With r2SCAN+rVV10, we obtain for H$_2$AlBr$_5$ (space group P1) a calculated band gap of 4.82 eV.